DFT results

Task: estimate the PW6B95-D3(BJ)//ωB97X-D3(BJ) result for the reactant complex of the gas-phase protolysis Si(CH3)3(N(CH3)2) + CH3CH2OH → Si(CH3)3(OCH2CH3) + HN(CH3)2 (singlet) (remark: not checked against measurements).
Answer: enthalpy relative to the separated reactants at 298 K -25.8 kJ/mol

Q: What does PW6B95-D3(BJ)//ωB97X-D3(BJ) give for the pre-reaction complex of the gas-phase protolysis WO2(OH)Cl + H2O → WO2(OH)2 + HCl (singlet) (remark: not checked against measurements)?
A: The enthalpy relative to the separated reactants at 298 K is -39.4 kJ/mol.

Task: estimate the PW6B95-D3(BJ)//ωB97X-D3(BJ) (ωB97X-V for some structures) result for the product complex of the gas-phase ligand exchange WO(CH3)2F2 + Al(CH3)3 → WO(CH3)3F + Al(CH3)2F (singlet) (remark: not checked against measurements).
Answer: enthalpy relative to the separated reactants at 298 K -180.6 kJ/mol

Task: estimate the r2SCAN-D4//ωB97X-D3(BJ) result for a reaction intermediate along the gas-phase insertion pathway from TiBr4 and GeH2 to Ti(GeH2Br)Br3 (singlet, with both the old and the new bonds, off the path) (remark: not checked against measurements).
Answer: enthalpy relative to the separated reactants at 298 K -111.7 kJ/mol

Q: What does ωB97M-V//ωB97X-D3(BJ) give for the product complex of the gas-phase protolysis Ni(acac)2 + HI → Ni(acac)I + Hacac (triplet; Hacac: acetylacetone (enol), acac: acetylacetonate) (remark: not checked against measurements; a ground state's spin is unsure)?
A: The enthalpy relative to the separated reactants at 298 K is -81.1 kJ/mol.

Q: What does PW6B95-D3(BJ)//ωB97X-D3(BJ) give for the reactant complex of the gas-phase silylation InF3 + SiHCl3 → In(SiCl3)F2 + HF (singlet) (remark: not checked against measurements)?
A: The enthalpy relative to the separated reactants at 298 K is -46.8 kJ/mol.

Q: What does ωB97M-V//ωB97X-D3(BJ) give for a gas-phase ligand-exchange intermediate (reactants RuF5 + SiH2I2, products RuF4I + SiH2FI) (quartet, whose only reacting bonds are the old Ru-F and the new Si-F) (remark: not checked against measurements)?
A: The enthalpy relative to the separated reactants at 298 K is -119.9 kJ/mol.

Task: estimate the PBE0-D3(BJ)//ωB97X-D3(BJ) result for the reactant complex of the gas-phase insertion TiF4 + SiHCl → Ti(SiHClF)F3 (singlet) (remark: not checked against measurements).
Answer: enthalpy relative to the separated reactants at 298 K -46.4 kJ/mol

Q: What does ωB97M-V//ωB97X-D3(BJ) give for the reactant complex of the gas-phase oxidative addition Rh(EtCp) + HBr → RhH(EtCp)Br (triplet) (remark: not checked against measurements)?
A: The enthalpy relative to the separated reactants at 298 K is -55.6 kJ/mol.

Q: What does ωB97M-V//ωB97X-D3(BJ) give for the reactant complex of the gas-phase oxidative addition Rh(C2H4)(acac) + HBr → RhH(C2H4)(acac)Br (singlet; acac: acetylacetonate) (remark: not checked against measurements)?
A: The enthalpy relative to the separated reactants at 298 K is -73.0 kJ/mol.

Q: What does r2SCAN-D4//ωB97X-D3(BJ) give for the product complex of Nb(N(CH3)2)5 + Si2H6 → Nb(N(CH3)2)4(SiH3) + SiH3N(CH3)2 (gas-phase silylation) (singlet) (remark: not checked against measurements)?
A: The enthalpy relative to the separated reactants at 298 K is 1.4 kJ/mol.

Task: estimate the r2SCAN-D4//ωB97X-D3(BJ) result for an intermediate of the gas-phase reaction CoCp(CO)2 + Si(OH)(OSiH3)3 → Co(OH)(CO)2 + Si(OSiH3)3(cyclo[CHCHCHCHCH]) (singlet, with both the old and the new bonds, off the path; second reactant: a molecular model of a lone silanol; surface modeled: silica) (remark: not checked against measurements).
Answer: enthalpy relative to the separated reactants at 298 K 175.9 kJ/mol

Q: What does PW6B95-D3(BJ)//ωB97X-D3(BJ) give for the reactant complex (RC) for the ligand-exchange reaction RhH2Cl + AlH3 → RhH3 + AlH2Cl in the gas phase (singlet) (remark: not checked against measurements)?
A: The enthalpy relative to the separated reactants at 298 K is -212.3 kJ/mol.

Task: estimate the r2SCAN-D4//ωB97X-D3(BJ) result for the product complex of the gas-phase ligand exchange Ti(CH3)2Cp2 + AlCl3 → Ti(CH3)Cp2Cl + Al(CH3)Cl2 (singlet) (remark: not checked against measurements).
Answer: enthalpy relative to the separated reactants at 298 K -138.2 kJ/mol

Task: estimate the r2SCAN-D4//ωB97X-D3(BJ) result for the product-complex minimum on the gas-phase potential energy surface for the protolysis GaF2I + HI → GaFI2 + HF (singlet) (remark: not checked against measurements).
Answer: enthalpy relative to the separated reactants at 298 K -74.6 kJ/mol

Q: What does ωB97M-V//ωB97X-D3(BJ) give for an intermediate of the gas-phase ligand exchange Pt(acac)2 + AlI3 → Pt(acac)I + Al(acac)I2 (singlet, with both the old and the new bonds, off the path; acac: acetylacetonate) (remark: not checked against measurements)?
A: The enthalpy relative to the separated reactants at 298 K is -163.3 kJ/mol.

Q: What does r2SCAN-D4//ωB97X-D3(BJ) give for the reactant complex of the gas-phase ligand exchange PtH2(MeCp)(CH3) + BH3 → PtH3(MeCp) + BH2CH3 (singlet) (remark: not checked against measurements)?
A: The enthalpy relative to the separated reactants at 298 K is -53.8 kJ/mol.

Task: estimate the r2SCAN-D4//ωB97X-D3(BJ) result for the product complex of the gas-phase protolysis Rh(hfac)(CO)2 + H2O2 → Rh(OOH)(CO)2 + Hhfac (singlet; Hhfac: hexafluoroacetylacetone (enol), hfac: hexafluoroacetylacetonate) (remark: not checked against measurements).
Answer: enthalpy relative to the separated reactants at 298 K 44.2 kJ/mol

Task: estimate the r2SCAN-D4//ωB97X-D3(BJ) result for an intermediate of the gas-phase silylation Ir(EtCp)(CO)2 + SiH4 → Ir(SiH3)(CO)2 + EtCpH (singlet, whose only reacting bonds are the old Ir-C and the new Ir-Si; EtCpH: 1-ethylcyclopentadiene) (remark: not checked against measurements).
Answer: enthalpy relative to the separated reactants at 298 K -2.0 kJ/mol

Q: What does PW6B95-D3(BJ)//ωB97X-D3(BJ) give for the product complex of the gas-phase ligand exchange Rh(hfac)(CO)2 + BH3 → RhH(CO)2 + BH2OC(CF3)(CHC(CF3)(O)) (singlet; hfac: hexafluoroacetylacetonate) (remark: not checked against measurements)?
A: The enthalpy relative to the separated reactants at 298 K is -78.9 kJ/mol.

Task: estimate the PBE0-D3(BJ)//ωB97X-D3(BJ) result for the reactant complex (RC) for the ligand-exchange reaction InF3 + SiH2Cl2 → InHF2 + SiHCl2F in the gas phase (singlet) (remark: not checked against measurements).
Answer: enthalpy relative to the separated reactants at 298 K -56.9 kJ/mol

Q: What does PBE0-D3(BJ)//ωB97X-D3(BJ) give for an intermediate of the gas-phase ligand exchange Rh(MeCp)(chd) + AlCl3 → Rh(chd)Cl + Al(MeCp)Cl2 (singlet, with both the old and the new bonds; chd: 1,3-cyclohexadiene) (remark: not checked against measurements)?
A: The enthalpy relative to the separated reactants at 298 K is -45.4 kJ/mol.

Q: What does ωB97M-V//ωB97X-D3(BJ) give for the reactant complex of the gas-phase reaction MoO2(acac)2 + SiH(NH2)3 → MoH(O)2(acac) + Si(NH2)3(OC(CH3)(CHC(O)(CH3))) (singlet; second reactant: a molecular model of a hydride on nitride; surface modeled: silicon nitride; acac: acetylacetonate) (remark: not checked against measurements)?
A: The enthalpy relative to the separated reactants at 298 K is -31.1 kJ/mol.

Task: estimate the PW6B95-D3(BJ)//ωB97X-D3(BJ) (ωB97X-V for some structures) result for the reactant complex of the gas-phase ligand exchange Mo(N(CH3)2)4 + Al(CH3)3 → Mo(N(CH3)2)3(CH3) + Al(N(CH3)2)(CH3)2 (singlet) (remark: not checked against measurements; spin-contaminated).
Answer: enthalpy relative to the separated reactants at 298 K -105.8 kJ/mol